Computed values

Task: estimate the DFT (PBEsol) result for Fe2Co5Si in Pbam.
Answer: density of electronic states g(E) within roughly 0.4 eV on either side of the Fermi level 0.856 states/eV per atom, spin polarization ratio near the Fermi energy -9.59 %, G_VRH 92.58 GPa, Young's modulus (Voigt–Reuss–Hill average) 244.3 GPa, maximum local spin moment 2.589 μB and Poisson's ratio νH in the Hill approximation 0.319

Task: estimate the HSEsol result for neutral V_Si (6-fold site) in LaRhSi2 in P2_1/m (32 atoms per supercell).
Answer: density of electronic states g(E) within roughly 0.4 eV on either side of the Fermi level 0.331 states/eV per atom

Q: What does DFT (PBEsol) give for Sb substituting for Fe in L12 FePd3 in Pm-3m (25% Sb)?
A: The density of electronic states g(E) within roughly 0.4 eV on either side of the Fermi level is 0.939 states/eV per atom, the spin polarization ratio near the Fermi energy is -45.51 %, the total spin magnetic moment of the cell is 12.71 μB and the maximum local spin moment is 3.320 μB.

Q: What does HSEsol give for Ti3Ru2Fe in P4/mmm (remark: doubtful: the average over energy may be far from the value at the Fermi level itself, and can even change the other way)?
A: The density of electronic states g(E) within roughly 0.4 eV on either side of the Fermi level is 0.158 states/eV per atom.